Computed values

Calculations on Heusler TiFe<sub>2</sub>Ga(110) (film thickness 8.1 Å) with DFT-LDA yield a near-Fermi-level density of states (DOS, window half-width ≈ 0.2 eV) of 1.036 states/eV per atom, a spin polarization near the Fermi level of -43.48 % and a maximum site-projected spin moment of 1.263 μB.
Calculations on Au<sub>5</sub>Zn<sub>2</sub>(001) (C2/c) (film thickness 11.0 Å) with DFT (PBEsol) yield a work function of 4.8 eV.
With MS1, we obtain for Sr3In2As4 (C2/m) a harmonic mean of the directional hole effective masses of 0.254 m0.
Calculations on RbICl<sub>6</sub> (R-3m) with AM05 yield a volume of 32 Å3/atom.